Calculated properties

ordered Zr0.5Hf0.5C (P4/mmm, No. 123) was studied in DFT-PBE, where its C33 equals 484.9 GPa, its C44 equals 161.0 GPa, its Poisson's ratio ν_H in the Hill approximation equals 0.203, its polycrystalline longitudinal sound velocity equals 6.948 km s⁻¹, its isotropic aggregate V_S equals 4.243 km s⁻¹ and its Debye temperature (elastic) equals 596.4 K.